We ran DFT-PBEsol on wurtzite cadmium oxide and found that its lowest optical phonon at the zone centre (negative if imaginary) is 54.56 cm⁻¹.